With PBE0-D3(BJ), we obtain for the gas-phase reaction ReCp(CO)2(PMe3) → ReCp(CO)2 + PMe3 an initial-state Re-P bond length for the ligand that is lost of 2.314 Å, an overall Wiberg-Mayer bond order between the leaving ligand and the rest of the complex of 0.73, a relaxed force constant of the cleaved bond, before cleavage of 237 N/m, a q_Bader(LG), reactant (LG = leaving group) of 0.21 e and an electronic dissociation energy to unrelaxed fragments of 329 kJ/mol.